DFT results

Calculations on gaseous MgClBr (name: bromochloromagnesium) with ωB97X-D3(BJ) yield a distance between Mg and Cl of 2.168 Å, a distance between Mg and Br of 2.311 Å and an angle between the Mg–Br and Mg–Cl bonds of 180 degrees.
Calculations on gaseous MgCl(NCO)⁺ (doublet, cation of: chloro(isocyanato)magnesium) with ωB97X-D3(BJ) yield a distance between Mg and Cl of 2.120 Å, a distance between Mg and N of 2.052 Å and an angle between the Mg–Cl and Mg–N bonds of 180 degrees.